Calculated properties

| formula | space group | case | functional | remark | highest Γ-point phonon frequency [cm^-1] |
|---|---|---|---|---|---|
| GaSeCl | P2$_{1}$/m, No. 11 | - | SevenNet-0+D3(BJ) (machine-learned potential) | doubtful: it relaxed to a cell whose proportions differ from the given one's by over 8%; without LO-TO splitting | 405 |
| HfPtSSe$_{3}$ | P3m1, No. 156 | - | r²SCAN+D3(BJ) | without LO-TO splitting | 308 |
| Sn4SiGe5 | Imm2 | -1% biaxial strain in the (010) plane | DFT-PBEsol | without LO-TO splitting | 343 |
| YIr$_{2}$B$_{2}$C | I4/mmm, No. 139 | - | PET-OMat-S (machine-learned potential) | without LO-TO splitting | 1252 |
| Mg-Ru-Ni-In compound Mg$_{3}$RuNi$_{2}$In$_{3}$ | P$\bar{6}$2m, No. 189 | - | DFT-PBEsol | without LO-TO splitting | 297 |
| Rh-Zn-Al compound Rh$_{2}$ZnAl | P4/mmm, No. 123 | - | DFT-HSE06 | without LO-TO splitting | 350 |
| Mo2SSe3 | P-3m1 | - | rVV10 | without LO-TO splitting | 349 |
| calcium phosphide (CaP$_{3}$) | C2/m, No. 12 | on the lattice of BaP3 | DFT-PBEsol | without LO-TO splitting | 412 |
| YInGaAlN$_{4}$ | Pm, No. 6 | - | DFT-PBEsol | without LO-TO splitting | 706 |
| B$_{2}$NP | P$\bar{4}$m2, No. 115 | at 2 GPa | DFT-PBEsol | without LO-TO splitting | 982 |
| La-Pt-Au compound La$_{2}$PtAu | Amm2, No. 38 | - | DFT-PBEsol | without LO-TO splitting | 129 |
| WAs2 | P6422 | - | DFT-HSE06 | without LO-TO splitting | 251 |